Simulation summary

Formula	Symmetry	System	Theory	Calculated band-gap energy [eV]
Ge2NPO(010) slab	No. 9	t_film = 6.2 Å	HSE06@PBE	2.2